crystal & case & functional & remark & ω_harm [cm-1] \\
\hline
bare silicon (001) surface with a 2×1 reconstruction & band of the umbrella of SiH3 bonded to Si (mixed with the wag of SiH2 bonded to C and Si; one mode per cell) at the reacting site after the step Si2H6(g) → Si2H5* + H* (at the two atoms of one dimer (bare Si and bare C)), A_cell = 2.4 nm² & DFT-PBEsol & the product may have lower forms & 793 \\
Q³ α-cristobalite SiO2(101) surface (4.9 SiOH nm⁻²) & band of the Hf-O stretch of OH bonded to Hf (mixed with the bend of OH bonded to Hf; the 2nd highest in wavenumber of 3 such; one mode per cell) at the reacting site before the step Hf-O-H* + ZrCl4 → Hf-O-ZrCl3* + HCl (earlier: HfCl4 binds at O-H and loses Cl as HCl, then H2O replaces the grafted group's Cl with OH, releasing HCl (three times)), A_cell = 1.6 nm² & rev-vdW-DF2 & such values missed their lab check in r2SCAN+rVV10; less sure, as it couples to atoms that were held & 609 \\